Calculated properties

formula	system	method	remark	result
amorphous SiO2 with 4.1 OH per nm²	reaction O-H* + Ta(NMe2)5 → O-Ta(NMe2)4* + HNMe2 (Ta(NMe2)5 = pentakis(dimethylamido)tantalum), 1.45 nm² cell, gas at 10 Pa	transition-state theory on r2SCAN+rVV10	this method missed its lab check on sticking probabilities; a lower path may exist; one patch of a glass that a learned potential made; the slab has a lower form	log10 of the net rate per site in s⁻¹, ignoring competing reactions (150 °C) 4.1; log10 of the net rate per site in s⁻¹, ignoring competing reactions (250 °C) 4.1; log10 of the net rate per site in s⁻¹, ignoring competing reactions (350 °C) 4.0; log10 of the net rate per site in s⁻¹, ignoring competing reactions (450 °C) 4.0
monoclinic hafnium dioxide	point defect $\mathrm{H_{i}}$, charge +1, atom: Hf with 7 O at 2.07 to 2.18 Å and 1 H at 2.35 Å, 2.3 Å from the defect	r2SCAN meta-GGA	-	Bader charge of Hf (ground state) 2.64 e; change in the Bader charge of Hf (from the perfect crystal) -0.01 e